[PBEsol] Pt3Sr4P (Pmm2, No. 25): bulk modulus = 50 GPa